Calculated properties

1. Rb4Ge(P2Se6)2 (Pca21), on the r2SCAN+rVV10 structure: HSE06 with spin-orbit coupling computed minimum direct band gap 2.20 eV